1. GaAl2 in Pnma: DFT-r2SCAN partial DOS of Ga 4s states at E$_{F}$ per eV and Ga atom 0.13, partial DOS of Ga 4p states at E$_{F}$ per eV and Ga atom 0.27, partial DOS of Al 3p states at E$_{F}$ per eV and Al atom 0.24
2. Pd4Pt5Zn2 in C2/m: DFT-r2SCAN partial DOS of Pd 4d states at E$_{F}$ per eV and Pd atom 1.07, partial DOS of Pt 5d states at E$_{F}$ per eV and Pt atom 1.38, partial DOS of Zn 3d states at E$_{F}$ per eV and Zn atom 0.009
3. Hf6Ru5Ir in Immm: DFT-r2SCAN partial DOS of Hf 5d states at E$_{F}$ per eV and Hf atom 0.27, partial DOS of Ru 4d states at E$_{F}$ per eV and Ru atom 0.37, partial DOS of Ir 5d states at E$_{F}$ per eV and Ir atom 0.46
4. Am6ZrO12 in R-3: DFT-r2SCAN partial DOS of Am 6d states at E$_{F}$ per eV and Am atom 0.039, partial DOS of Am 5f states at E$_{F}$ per eV and Am atom 1.37, partial DOS of Zr 4d states at E$_{F}$ per eV and Zr atom 0.033, partial DOS of O 2p states at E$_{F}$ per eV and O atom 0.14
5. ThCuPO in P4/nmm: DFT-r2SCAN partial DOS of Th 6d states at E$_{F}$ per eV and Th atom 0.026, partial DOS of Th 5f states at E$_{F}$ per eV and Th atom 0.024, partial DOS of Cu 3d states at E$_{F}$ per eV and Cu atom 0.025, partial DOS of P 3p states at E$_{F}$ per eV and P atom 0.050, partial DOS of O 2p states at E$_{F}$ per eV and O atom 0.003
6. Ti6VS12 in C2/m: DFT-r2SCAN partial DOS of Ti 3d states at E$_{F}$ per eV and Ti atom 0.70, partial DOS of V 3d states at E$_{F}$ per eV and V atom 0.24, partial DOS of S 3p states at E$_{F}$ per eV and S atom 0.072
7. cubic MgPdTe in F$\bar{4}$3m: DFT-r2SCAN partial DOS of Pd 4d states at E$_{F}$ per eV and Pd atom 0.025, partial DOS of Te 5s states at E$_{F}$ per eV and Te atom 0.004, partial DOS of Te 5p states at E$_{F}$ per eV and Te atom 0.056
8. Nb2Co5GaB2 in P4/mbm: DFT-r2SCAN partial DOS of Nb 4d states at E$_{F}$ per eV and Nb atom 0.90, partial DOS of Co 3d states at E$_{F}$ per eV and Co atom 0.56, partial DOS of Ga 4s states at E$_{F}$ per eV and Ga atom 0.024, partial DOS of Ga 4p states at E$_{F}$ per eV and Ga atom 0.11, partial DOS of B 2p states at E$_{F}$ per eV and B atom 0.21